Simulation summary

YIr2/GaAs(001) metal-semiconductor junction | DFT-r2SCAN | specific interfacial energy: 0.44 J m⁻²
amorphous Y0.9La0.1O1.5 on Si | r²SCAN with hybrid band edges, after melting in r²SCAN (remark: this method failed its lab check) | conduction band offset (CBO, Y0.9La0.1O1.5 minus Si): 1.604 eV | valence band offset (VBO, barrier for holes from Si into Y0.9La0.1O1.5): 2.84 eV
Zn(0001) in contact with orthorhombic perovskite-type LaScO3(100) | r²SCAN+rVV10 | separation between the metal and substrate slabs: 2.31 Å
R-3m Bi(0001) on Fm-3m InTe(111) | r²SCAN+rVV10 | work of separation (WoS): 0.66 J m⁻² | shortest interatomic distance across the interface: 3.29 Å | work function of Bi minus that of InTe: -0.19 eV
ZrIr3/O-terminated diamond(001) metal-semiconductor junction | DFT-r2SCAN | specific interfacial energy: -1.55 J m⁻²
F-43m ZnS(110)/Fd-3m Si(110) stack, lattice match 2 | r²SCAN+rVV10 | interfacial separation energy per unit area: 1.49 J m⁻² | shortest interatomic distance across the interface: 2.17 Å | interface dipole Δ: -0.48 eV
Fd-3m TiW(110) [bcc (110)] on Imma Ca3GeO(001) | r²SCAN+rVV10 | shortest interatomic distance across the interface: 2.80 Å | interface dipole Δ: 2.31 eV
Al2O3 with a RuV overlayer | r²SCAN with HSE06 band edges (remark: a learned potential made the glass; doubtful) | p-type Schottky barrier height: 4.186 eV